Simulation summary

With LDA (VWN), we obtain for hexagonal CoNiP (remark: doubtful: it includes the strain energy of another functional's geometry) an enthalpy of mixing ΔH_mix from the P-62m end members Ni2P and Co2P of -12.58 meV atom⁻¹.